Computed values

* process e⁻ + Mn(SiH₃)(CO)₄ → Mn(CO)₄ + SiH₃⁻ (dissociative attachment, gas phase): ωB97M-V//ωB97X-D3(BJ) (remark: not checked against measurements; a ground state's spin is unsure) minimum energy thermochemically required for the reaction at 0 K 1.22 eV
* gas-phase electron-impact process YCl₃·thf + e⁻ → YCl₃⁺ + thf + 2 e⁻, thf: tetrahydrofuran: r2SCAN-D4//ωB97X-D3(BJ) (remark: not checked against measurements) minimum energy thermochemically required for the reaction at 0 K 11.88 eV
* gas-phase dissociative electron attachment e⁻ + YCl2(OiPr) → YCl2 + OiPr⁻: CCSD(T)//ωB97X-D3(BJ) (remark: not checked against measurements) minimum energy thermochemically required for the reaction at 0 K 3.43 eV
* gas-phase dissociative ionization e⁻ + Al(NMe2)2 → Al(NMe2) + NMe2⁺ (rearranged) + 2 e⁻: r2SCAN-D4//ωB97X-D3(BJ) (remark: not checked against measurements) minimum energy thermochemically required for the reaction at 0 K 8.05 eV
* process LaCl₃(CO)(g) + e⁻ → LaCl₂(CO)(g) + Cl⁺(g) + 2e⁻: CCSD(T)//ωB97X-D3(BJ) (remark: not checked against measurements) minimum energy thermochemically required for the reaction at 0 K 17.92 eV
* gas-phase dissociative ionization e⁻ + Co(EtCp)(OH) → Co(OH) + EtCp⁺ + 2 e⁻: PBE0-D3(BJ)//ωB97X-D3(BJ) (remark: not checked against measurements; a ground state's spin is unsure) minimum energy thermochemically required for the reaction at 0 K 11.26 eV
* the gas-phase dissociative ionization e⁻ + GaCl2(iPr-amd) → GaCl2⁺ + iPr-amd + 2 e⁻, iPr-amd: N,N'-diisopropylacetamidinato: B2GP-PLYP-D3(BJ)//ωB97X-D3(BJ) (remark: not checked against measurements) minimum energy thermochemically required for the reaction at 0 K 12.63 eV
* gas-phase dissociative ionization e⁻ + TeCl(NEt2) → Te(NEt2)⁺ + Cl + 2 e⁻: ωB97M-V//ωB97X-D3(BJ) (remark: not checked against measurements; a ground state's spin is unsure; spin-contaminated) minimum energy thermochemically required for the reaction at 0 K 10.07 eV
* gas-phase dissociative ionization e⁻ + PCl2(OtBu) → PCl2 + OtBu⁺ (rearranged) + 2 e⁻: CCSD(T)//ωB97X-D3(BJ) (remark: not checked against measurements) minimum energy thermochemically required for the reaction at 0 K 9.68 eV
* gas-phase dissociative electron attachment e⁻ + Co(CO)(NO)(py) → Co(CO)(py) + NO⁻, py: pyridine: B2GP-PLYP-D3(BJ)//ωB97X-D3(BJ) (remark: not checked against measurements; spin-contaminated; an electronic state is unsure) minimum energy thermochemically required for the reaction at 0 K 1.41 eV
* the gas-phase dissociative electron attachment e⁻ + MgCp(OSiMe3) → MgCp⁻ + OSiMe3: ωB97M-V//ωB97X-D3(BJ) (remark: not checked against measurements) minimum energy thermochemically required for the reaction at 0 K 4.01 eV
* gas-phase dissociative electron attachment e⁻ + NbCl5(NHMe2) → NbCl4(NHMe2)⁻ + Cl: B2GP-PLYP-D3(BJ)//ωB97X-D3(BJ) (remark: not checked against measurements) minimum energy thermochemically required for the reaction at 0 K 0.92 eV
* gas-phase dissociative electron attachment e⁻ + ScCp2(SiH3) → ScCp(SiH3) + Cp⁻: ωB97M-V//ωB97X-D3(BJ) (remark: not checked against measurements) minimum energy thermochemically required for the reaction at 0 K 2.60 eV
* gas-phase dissociative electron attachment e⁻ + SbMe2Ph → SbMePh + CH3⁻: B2GP-PLYP-D3(BJ)//ωB97X-D3(BJ) (remark: not checked against measurements) minimum energy thermochemically required for the reaction at 0 K 2.49 eV
* gas-phase dissociative electron attachment e⁻ + Nb(NMe2)2 → Nb(NMe2) + NMe2⁻: CCSD(T)//ωB97X-D3(BJ) (remark: not checked against measurements) minimum energy thermochemically required for the reaction at 0 K 3.24 eV
* gas-phase dissociative ionization e⁻ + Se(NH2)(NHtBu) → Se(NH2) + NHtBu⁺ (rearranged) + 2 e⁻: B2GP-PLYP-D3(BJ)//ωB97X-D3(BJ) (remark: not checked against measurements) minimum energy thermochemically required for the reaction at 0 K 7.08 eV
* dissociative (e,2e) reaction of gas-phase Fe(O₂CH)₂ leading to neutral Fe(O₂CH) and structurally rearranged O₂CH⁺: CCSD(T)//ωB97X-D3(BJ) (remark: not checked against measurements; a ground state's spin is unsure) minimum energy thermochemically required for the reaction at 0 K 12.59 eV
* gas-phase dissociative electron attachment e⁻ + La(OH)(OEt)2 → La(OH)(OEt) + OEt⁻: CCSD(T)//ωB97X-D3(BJ) (remark: not checked against measurements) minimum energy thermochemically required for the reaction at 0 K 3.02 eV
* gas-phase dissociative electron attachment e⁻ + AsH(NEt2)2 → AsH(NEt2) + NEt2⁻: r2SCAN-D4//ωB97X-D3(BJ) (remark: not checked against measurements) minimum energy thermochemically required for the reaction at 0 K 1.31 eV
* gas-phase ion-pair formation e⁻ + Sb(OH)(OiPr)2 → Sb(OiPr)2⁺ + OH⁻ + e⁻: B2GP-PLYP-D3(BJ)//ωB97X-D3(BJ) (remark: not checked against measurements) minimum energy thermochemically required for the reaction at 0 K 8.67 eV
* the gas-phase dissociative ionization e⁻ + Mo(NtBu)(OH) → Mo(OH) + NtBu⁺ (rearranged) + 2 e⁻: CCSD(T)//ωB97X-D3(BJ) (remark: not checked against measurements; some of this molecule's thresholds have a large triples correction) minimum energy thermochemically required for the reaction at 0 K 11.34 eV
* gas-phase dissociative ionization e⁻ + MnCp(CO)2(CNMe) → Mn(CO)2(CNMe) + Cp⁺ + 2 e⁻, CNMe: methyl isocyanide: PBE0-D3(BJ)//ωB97X-D3(BJ) (remark: the double hybrid and the other functionals disagree) minimum energy thermochemically required for the reaction at 0 K 12.46 eV
* gas-phase dissociative ionization e⁻ + Nb(O)Et3 → NbEt3 + O⁺ + 2 e⁻: r2SCAN-D4//ωB97X-D3(BJ) (remark: not checked against measurements) minimum energy thermochemically required for the reaction at 0 K 21.62 eV
* gas-phase dissociative electron attachment e⁻ + Pt(MeCp)Me2(NH2) → Pt(MeCp)Me2⁻ + NH2: PBE0-D3(BJ)//ωB97X-D3(BJ) (remark: not checked against measurements) minimum energy thermochemically required for the reaction at 0 K 0.57 eV
* gas-phase dissociative electron attachment e⁻ + MnCp(CO)(PF3) → MnCp(PF3)⁻ + CO: ωB97M-V//ωB97X-D3(BJ) (remark: not checked against measurements; a ground state's spin is unsure; spin-contaminated) minimum energy thermochemically required for the reaction at 0 K 0.18 eV
* gas-phase dissociative electron attachment e⁻ + Y(NH2)(NEtMe)2 → Y(NH2)(NEtMe)⁻ + NEtMe: PBE0-D3(BJ)//ωB97X-D3(BJ) (remark: not checked against measurements) minimum energy thermochemically required for the reaction at 0 K 2.76 eV
* gas-phase ion-pair formation e⁻ + Te(NH2)(NHtBu) → Te(NH2)⁻ + NHtBu⁺ (rearranged) + e⁻: r2SCAN-D4//ωB97X-D3(BJ) (remark: not checked against measurements) minimum energy thermochemically required for the reaction at 0 K 5.47 eV
* gas-phase dissociative electron attachment e⁻ + CrCp(OH) → Cr(OH)⁻ + Cp: CCSD(T)//ωB97X-D3(BJ) (remark: not checked against measurements) minimum energy thermochemically required for the reaction at 0 K 2.77 eV
* gas-phase dissociative ionization e⁻ + AuMe(PMe3) → AuMe + PMe3⁺ + 2 e⁻: CCSD(T)//ωB97X-D3(BJ) (remark: not checked against measurements) minimum energy thermochemically required for the reaction at 0 K 9.82 eV
* gas-phase dissociative ionization e⁻ + AsPhCl2 → AsCl2 + Ph⁺ + 2 e⁻: CCSD(T)//ωB97X-D3(BJ) (remark: not checked against measurements) minimum energy thermochemically required for the reaction at 0 K 11.39 eV
* gas-phase dissociative ionization e⁻ + SeMe(NHtBu) → Se(NHtBu)⁺ + CH3 + 2 e⁻: r2SCAN-D4//ωB97X-D3(BJ) (remark: not checked against measurements) minimum energy thermochemically required for the reaction at 0 K 9.79 eV
* gas-phase dissociative electron attachment e⁻ + Hf(NMe2)3(O2CH) → Hf(NMe2)3 + O2CH⁻: r2SCAN-D4//ωB97X-D3(BJ) (remark: not checked against measurements) minimum energy thermochemically required for the reaction at 0 K 2.39 eV